{"formula": "gas-phase dissociative electron attachment e⁻ + SiH3(tBu) → SiH2(tBu) + H⁻", "xc": "ωB97M-V//ωB97X-D3(BJ)", "remark": "not checked against measurements", "thermochemical threshold Eth(0 K) [eV]": 3.20}
{"formula": "the gas-phase dissociative ionization e⁻ + BMe(OMe)2 → BMe(OMe)⁺ + OCH3 + 2 e⁻", "xc": "B2GP-PLYP-D3(BJ)//ωB97X-D3(BJ)", "remark": "not checked against measurements", "thermochemical threshold Eth(0 K) [eV]": 11.34}
{"formula": "gas-phase DI channel e⁻ + TaF4(NCO) → 2e⁻ + TaF3(NCO)⁺ + F", "xc": "ωB97M-V//ωB97X-D3(BJ)", "remark": "not checked against measurements", "thermochemical threshold Eth(0 K) [eV]": 13.10}
{"formula": "Cl atom elimination from AlCl(PH3) upon gas-phase electron capture to leave the Al(PH3)⁻ anion", "xc": "CCSD(T)//ωB97X-D3(BJ)", "remark": "not checked against measurements", "thermochemical threshold Eth(0 K) [eV]": 4.52}
{"formula": "gas-phase dissociative ionization e⁻ + Zn(OH)(hfac) → Zn(OH)⁺ + hfac + 2 e⁻", "case": "hfac: hexafluoroacetylacetonato", "xc": "B2GP-PLYP-D3(BJ)//ωB97X-D3(BJ)", "remark": "not checked against measurements", "thermochemical threshold Eth(0 K) [eV]": 13.10}
{"formula": "gas-phase reaction e + HCOCl → HCO + Cl⁺ + 2e", "xc": "PBE0-D3(BJ)//ωB97X-D3(BJ)", "remark": "not checked against measurements", "thermochemical threshold Eth(0 K) [eV]": 16.56}
{"formula": "gas-phase dissociative electron attachment e⁻ + Cu(allyl)2 → Cu(allyl) + allyl⁻", "xc": "ωB97M-V//ωB97X-D3(BJ)", "remark": "not checked against measurements", "thermochemical threshold Eth(0 K) [eV]": 0.90}
{"formula": "the gas-phase dissociative ionization e⁻ + Co(NMe2) → Co + NMe2⁺ + 2 e⁻", "xc": "CCSD(T)//ωB97X-D3(BJ)", "remark": "not checked against measurements; a ground state's spin is unsure; the ion is taken intact, though it has a lower isomer", "thermochemical threshold Eth(0 K) [eV]": 11.56}
{"formula": "the gas-phase dissociative electron attachment e⁻ + Li(MeCp) → Li + MeCp⁻", "xc": "r2SCAN-D4//ωB97X-D3(BJ)", "remark": "not checked against measurements", "thermochemical threshold Eth(0 K) [eV]": 1.78}
{"formula": "the gas-phase ion-pair formation e⁻ + ZrClBr2 → ZrClBr⁺ + Br⁻ + e⁻", "xc": "r2SCAN-D4//ωB97X-D3(BJ)", "remark": "not checked against measurements", "thermochemical threshold Eth(0 K) [eV]": 8.45}
{"formula": "F atom elimination from CF3 upon gas-phase electron capture to leave the CF2⁻ anion", "xc": "ωB97M-V//ωB97X-D3(BJ)", "remark": "not checked against measurements", "thermochemical threshold Eth(0 K) [eV]": 3.38}
{"formula": "gas-phase dissociative ionization e⁻ + MgHEt → MgH + C2H5⁺ + 2 e⁻", "xc": "ωB97M-V//ωB97X-D3(BJ)", "remark": "not checked against measurements", "thermochemical threshold Eth(0 K) [eV]": 10.47}
{"formula": "gas-phase ion-pair formation e⁻ + AlMe2(Me-amd) → AlMe(Me-amd)⁺ + CH3⁻ + e⁻", "case": "Me-amd: N,N'-dimethylacetamidinato", "xc": "r2SCAN-D4//ωB97X-D3(BJ)", "remark": "not checked against measurements", "thermochemical threshold Eth(0 K) [eV]": 8.54}
{"formula": "gas-phase ion-pair dissociation e⁻ + CoOCl → CoO⁺ + Cl⁻ + e⁻", "xc": "B2GP-PLYP-D3(BJ)//ωB97X-D3(BJ)", "remark": "not checked against measurements", "thermochemical threshold Eth(0 K) [eV]": 9.28}
{"formula": "the gas-phase dissociative ionization e⁻ + HfEtCl → HfCl⁺ + C2H5 + 2 e⁻", "xc": "r2SCAN-D4//ωB97X-D3(BJ)", "remark": "not checked against measurements; the spin-orbit correction may lower a closed shell slightly too much", "thermochemical threshold Eth(0 K) [eV]": 9.72}
{"formula": "gas-phase dissociative ionization e⁻ + TiMeF → TiMe + F⁺ + 2 e⁻", "xc": "CCSD(T)//ωB97X-D3(BJ)", "remark": "not checked against measurements", "thermochemical threshold Eth(0 K) [eV]": 23.88}
{"formula": "gas-phase dissociative ionization e⁻ + GaCl2(OMe) → GaCl2 + OCH3⁺ (rearranged) + 2 e⁻", "xc": "r2SCAN-D4//ωB97X-D3(BJ)", "remark": "not checked against measurements", "thermochemical threshold Eth(0 K) [eV]": 10.84}
{"formula": "the gas-phase dissociative electron attachment e⁻ + MoCp(OMe)2 → Mo(OMe)2 + Cp⁻", "xc": "B2GP-PLYP-D3(BJ)//ωB97X-D3(BJ)", "remark": "not checked against measurements; a ground state's spin is unsure", "thermochemical threshold Eth(0 K) [eV]": 1.88}
{"formula": "the gas-phase dissociative ionization e⁻ + NHiPr → iPr⁺ + NH + 2 e⁻", "case": "parent molecule: isopropylaminyl radical", "xc": "ωB97M-V//ωB97X-D3(BJ)", "remark": "not checked against measurements", "thermochemical threshold Eth(0 K) [eV]": 10.56}
{"formula": "the gas-phase ion-pair formation e⁻ + Sr(OH) → Sr⁺ + OH⁻ + e⁻", "xc": "PBE0-D3(BJ)//ωB97X-D3(BJ)", "remark": "not checked against measurements", "thermochemical threshold Eth(0 K) [eV]": 8.12}
{"formula": "gas-phase dissociative ionization e⁻ + TiH(NHMe)3 → Ti(NHMe)3⁺ + H + 2 e⁻", "xc": "ωB97M-V//ωB97X-D3(BJ)", "remark": "not checked against measurements", "thermochemical threshold Eth(0 K) [eV]": 8.61}
{"formula": "gas-phase dissociative ionization e⁻ + AlCl2(NMe2) → AlCl(NMe2) + Cl⁺ + 2 e⁻", "xc": "CCSD(T)//ωB97X-D3(BJ)", "remark": "not checked against measurements", "thermochemical threshold Eth(0 K) [eV]": 18.00}
{"formula": "reaction CF3OCHF2(g) + e⁻ → CHF2O⁻(g) + CF3(g)", "case": "parent molecule: difluoromethyl trifluoromethyl ether", "xc": "r2SCAN-D4//ωB97X-D3(BJ)", "remark": "not checked against measurements", "thermochemical threshold Eth(0 K) [eV]": 0.48}
{"formula": "gas-phase dipolar dissociation e⁻ + Co(CO)2(NO) → Co(CO)(NO)⁻ + CO⁺ + e⁻", "xc": "PBE0-D3(BJ)//ωB97X-D3(BJ)", "remark": "not checked against measurements", "thermochemical threshold Eth(0 K) [eV]": 13.89}
{"formula": "gas-phase DI channel e⁻ + SeO2(OH)2 → 2e⁻ + SeO(OH)2⁺ + O", "xc": "r2SCAN-D4//ωB97X-D3(BJ)", "remark": "not checked against measurements", "thermochemical threshold Eth(0 K) [eV]": 13.00}
{"formula": "gas-phase dissociative ionization e⁻ + Ge(OEt)4 → Ge(OEt)3⁺ + OEt + 2 e⁻", "xc": "ωB97M-V//ωB97X-D3(BJ)", "remark": "not checked against measurements; a structure keeps a stray imaginary mode", "thermochemical threshold Eth(0 K) [eV]": 10.62}
{"formula": "the gas-phase dissociative electron attachment e⁻ + HfCl4(NMe3) → HfCl3(NMe3)⁻ + Cl", "xc": "B2GP-PLYP-D3(BJ)//ωB97X-D3(BJ)", "remark": "not checked against measurements", "thermochemical threshold Eth(0 K) [eV]": 4.58}
{"formula": "gas-phase DI channel e⁻ + RuS2 → 2e⁻ + RuS⁺ + S", "xc": "ωB97M-V//ωB97X-D3(BJ)", "remark": "not checked against measurements; unsure, as CCSD(T) disagrees; a ground state's spin is unsure", "thermochemical threshold Eth(0 K) [eV]": 11.74}
{"formula": "the gas-phase ion-pair formation e⁻ + PHMe → PMe⁺ + H⁻ + e⁻", "xc": "r2SCAN-D4//ωB97X-D3(BJ)", "remark": "not checked against measurements", "thermochemical threshold Eth(0 K) [eV]": 11.43}
{"formula": "gas-phase dissociative electron attachment e⁻ + BMe2(NH2) → BMe2 + NH2⁻", "xc": "PBE0-D3(BJ)//ωB97X-D3(BJ)", "remark": "not checked against measurements", "thermochemical threshold Eth(0 K) [eV]": 5.13}
{"formula": "gas-phase dissociative electron attachment e⁻ + Zr(NMe2) → Zr + NMe2⁻", "xc": "ωB97M-V//ωB97X-D3(BJ)", "remark": "not checked against measurements; a ground state's spin is unsure; an atom's spin-orbit lowering may be too small", "thermochemical threshold Eth(0 K) [eV]": 2.96}
{"formula": "the gas-phase dissociative electron attachment e⁻ + SiCl2(OtBu) → SiCl(OtBu) + Cl⁻", "xc": "PBE0-D3(BJ)//ωB97X-D3(BJ)", "remark": "not checked against measurements", "thermochemical threshold Eth(0 K) [eV]": -0.61}